Calculations on a surface Ir atom (bonded to 9 Ir, and to S of the adsorbate; 0.1 Å above the adsorbate-free surface's top heavy atom; one of 3 alike) beside adsorbed atomic S on clean Ir(111) (adsorbate coverage of 0.98 per nm²) with r²SCAN+rVV10 yield a shortest Ir–Ir bond length of 2.68 Å, a longest Ir–Ir bond length of 2.79 Å and a surface–adsorbate Ir–S bond length of 2.29 Å.